Q: What does transition-state theory on r2SCAN+rVV10 (no better than guessing on published processes) give for the initial uptake of tetrakis(dimethylamido)hafnium after the inhibitor 3-hexyne (100 Pa; a full layer wherever it stays) on clean W(110) vs. a-Si3N4 bearing 4.3 NH2/nm² and 4.3 NH/nm² (at 10 Pa precursor) (remark: this method missed its lab check on sticking probabilities; first steps on ideal surfaces, not a film's selectivity; one patch of a glass that a learned potential made; the slab has a lower form; this approach missed its lab check on selectivity; uptake on W(110) is rough)?
A: The log10 of the ratio of the uptake rate on W(110) to that on Si3N4 at 150 °C is -21.3, the log10 of the ratio of the uptake rate on W(110) to that on Si3N4 at 250 °C is -17.6 and the log10 of the ratio of the uptake rate on W(110) to that on Si3N4 at 350 °C is -14.9.